DFT results

rVV10 run on manganese iodide MnI₂ [C2/m] finished: shear modulus (Hill average) = 11.12 GPa, Young's modulus (Hill average) = 28.59 GPa, largest spin moment on one atom = 4.396 μB, Poisson's ratio (Hill average) = 0.285; vs expt.: MnI2 (trigonal, P-3m1): ordered moment 4.6 μB (for Mn, 1.3 K)
DFT-PBEsol run on Mg₂SeTe [R3m] finished: shear modulus (Hill average) = 13.17 GPa, Young's modulus (Hill average) = 35.70 GPa, elastic constant C11 = 62.74 GPa, elastic constant C12 = 31.68 GPa, elastic constant C13 = 28.30 GPa